Simulation summary

YPt2In7 (I4/mmm) by DFT (r2SCAN) => 4d-projected electron count per Y site in the occupied bands 2.3, yttrium 4d band centre (filled states only, Fermi level at zero) -1.89 eV, 5d-projected electron count per Pt site in the occupied bands 9.1, platinum 5d band centre (filled states only, Fermi level at zero) -3.43 eV, 5s-projected electron count per In site in the occupied bands 1.1, indium 5s band centre (filled states only, Fermi level at zero) -5.54 eV
monoclinic NpO2Br (P21/m) by r2SCAN+rVV10 => 6d-projected electron count per Np site in the occupied bands 1.5, centre of gravity of the occupied Np 6d states with respect to the top of the valence band -3.95 eV, 5f-projected electron count per Np site in the occupied bands 3.6, centre of gravity of the occupied Np 5f states with respect to the top of the valence band -1.50 eV, 2p-projected electron count per O site in the occupied bands 4.5, centre of gravity of the occupied O 2p states with respect to the top of the valence band -3.45 eV